crystal  symmetry  case  method  result
zinc-blende carborundum  -  Vac_C–O_C center  HSE06 hybrid DFT  transition level above valence band (+1/0) 1.80 eV; transition level below conduction band (+1/0) 0.43 eV
GaNbO4  C2/m  interstitial O  HSE06 hybrid DFT  transition level above valence band (+2/+1) 0.98 eV; transition level below conduction band (+2/+1) 4.14 eV; transition level above valence band (+1/0) 1.87 eV; transition level below conduction band (+1/0) 3.25 eV; transition level above valence band (0/-2) 3.01 eV; transition level below conduction band (0/-2) 2.11 eV
gamma-trisilicon tetranitride  -  point defect Al_Si, lattice site 8a (0.12 0.12 0.12), growth environment most favourable for its incorporation  r²SCAN with HSE06 band edges  formation energy with Fermi level in mid gap 0.98 eV
orthorhombic aluminium molybdate  -  point defect Oᵢ, growth conditions giving the lowest defect formation energy  r²SCAN with HSE06 band edges  formation energy with Fermi level in mid gap 2.54 eV